Formula & Symmetry & Method & Result \\
\hline
Ba4AgAs & R-3m & r²SCAN+rVV10 & D$_{calc}$ 4.05 g cm⁻³; decomposition energy ΔE$_d$ (compound minus competing phases) 68 meV atom⁻¹; cohesive energy E$_c$ 3.11 eV/atom; density of states at the Fermi level 0.51 per eV per atom \\
Cu$_2$Ta$_3$NbO$_{11}$ & Cc & r²SCAN+U & volume per atom 12 Å^3/atom \\